First-principles data

HISS run on H_i defect in amorphous In-Si oxide, cation ratio In:Si = 5:1, 155-atom model no. 2 (remark: a learned potential made the glass; the activation energy is too high, to judge by measurements on In-Ga-Zn oxides) finished: long-range migration barrier from the deepest site (charge +1) = 1.49 eV
HISS run on interstitial hydrogen in amorphous indium gallium zinc oxide (In:Ga:Zn = 5:1:6), 162-atom model no. 6 (remark: a learned potential made the glass; the activation energy is too high, to judge by measurements) finished: long-range migration barrier from the deepest site (charge +1) = 1.05 eV
HSE06 (relaxed in HSE06) run on interstitial hydrogen in amorphous indium aluminum zinc oxide (In:Al:Zn = 3:1:2), 154-atom model no. 2 (remark: a learned potential made the glass; the activation energy is too high, to judge by measurements on In-Ga-Zn oxides) finished: long-range migration barrier from the deepest site (charge +1) = 1.49 eV
r²SCAN run on interstitial H in amorphous In-Ga-Zn oxide (In:Ga:Zn = 3:1:2), 168-atom sample no. 3 (remark: a learned potential made the glass; the activation energy is too high, to judge by measurements; corrected for the glass's own relaxation) finished: long-range migration barrier from the deepest site (charge +1) = 1.22 eV